Simulation summary

Crystal	Symmetry	System	Functional	Remark	Highest zone-center phonon [cm-1]
BeZn2CdS4	P-42m	-	r2SCAN	without LO-TO splitting	471
CaIn2S4	No. 66	-	PBEsol	without LO-TO splitting	366
Mn2CoAl	F-43m	-3% biaxial strain in the (110) plane	PET-OMat-S+D3(BJ) (machine-learned potential)	without LO-TO splitting	428
Zn2N	No. 58	using the Co2N cell parameters	PET-OMat-S (machine-learned potential)	without LO-TO splitting	708
InGa5Sb6	No. 146	(0001) in-plane biaxial strain of -1%	PBEsol	without LO-TO splitting	223
La2PdCuGe2	No. 187	+0.8% [1-100] uniaxial strain	HSE06	without LO-TO splitting	218
ordered TaGe0.25Si1.75	No. 99	-	PBEsol	without LO-TO splitting	358
AgAuZnGeTe4	No. 82	-	PET-MAD-S 1.6 (machine-learned potential)	without LO-TO splitting	205
Na2SrGeBr6	No. 146	using the Na2SrSnBr6 cell parameters	PET-OMAD-S (machine-learned potential)	without LO-TO splitting	156
ordered Cd0.2Hg0.8Se0.8Te0.2	No. 8	-	Stillinger-Weber (force field)	without LO-TO splitting	235
Fe2Mn2Al	R-3m	-	PBEsol	without LO-TO splitting	394
ordered In0.75Ga0.25Sb0.25As0.75	No. 38	(100) in-plane biaxial strain of +2.4%	PBEsol	without LO-TO splitting	214
Ti3P4	No. 62	-	r2SCAN	without LO-TO splitting	468
RhNiCu6	P4/mmm	-	PET-OMat-S (machine-learned potential)	without LO-TO splitting	251
NBrCl	P-1	+1.6% biaxial strain in the (100) plane	r2SCAN+D3(BJ)	without LO-TO splitting	2406
TiMnGa	No. 107	-	PET-OMat-S (machine-learned potential)	without LO-TO splitting	317